SrIr$_{2}$Ga$_{3}$ (space group Cmcm, No. 63)
functional: r2SCAN
worst-axis ρ$_{0λ}$: 23.1 ×10⁻¹⁶ Ω m²

Ba$_{5}$Ca (space group C2/m, No. 12)
functional: r2SCAN
bulk elastic modulus: 9 GPa

Sc4Pt2Au (space group R-3m)
functional: r2SCAN
DOS at the Fermi level (SOC included): 0.69 per eV per atom

Mn$_{2}$FeV$_{3}$(PO$_{4}$)$_{6}$ (space group P1, No. 1)
functional: r²SCAN+U
24 component of the elastic stiffness tensor in Voigt notation: -4.1 GPa
25 component of the elastic stiffness tensor in Voigt notation: 0.9 GPa
26 component of the elastic stiffness tensor in Voigt notation: -15.0 GPa
34 component of the elastic stiffness tensor in Voigt notation: -5.7 GPa
35 component of the elastic stiffness tensor in Voigt notation: -12.5 GPa
36 component of the elastic stiffness tensor in Voigt notation: -2.5 GPa

La$_{2}$ZnPtO$_{6}$ (space group C2/m, No. 12)
functional: r2SCAN
electron DOS effective mass: 1.7 m_0
conduction band effective density of states N$_{c}$ at 300 K: 5.4e+19 cm^-3
E$_{CB2}$ − E$_{CB1}$: 1.17 eV
hole mass: 1.9 m_0
hole density-of-states effective mass: 1.9 m_0
effective density of states in the valence band at 300 K: 6.7e+19 cm^-3

CsRb₂RuCl₆ (space group R3̄m, #166)
functional: r²SCAN+rVV10
average partial charge on cesium by Bader partitioning: 0.88 e
average partial charge on rubidium by Bader partitioning: 0.87 e
average partial charge on ruthenium by Bader partitioning: 1.22 e
average partial charge on chlorine by Bader partitioning: -0.64 e

TlCdBr$_{3}$ (space group Pnma, No. 62)
functional: r²SCAN + spin-orbit coupling
valence-band spin splitting Δ$_{v}$: 0.00 meV
α (VB spin splitting): 0.00 eV Å
magnitude of the conduction-band spin splitting: 0.00 meV
conduction band spin splitting parameter α$_{c}$: 0.00 eV Å

K$_{3}$Pm$_{2}$SmO$_{6}$ (space group C2/m, No. 12)
functional: r²SCAN shifted to the HSE06 gap
RI (long-wavelength limit): 1.83
electronic dielectric constant: 3.36
589 nm refractive index: 1.86
long-wavelength birefringence: 0.087
Δn at 589 nm: 0.095
Abbe number (ν$_{d}$): 38